DFT results

PET-MAD-S 1.6+D3(BJ) (machine-learned potential) gives Cs4K2Rb2Se3S in Fmm2, no. 42 a volume per atom of 43.5 Å3/atom.
AM05 gives NbMoSi in P-62m, no. 189 a volume per atom of 15.0 Å3/atom.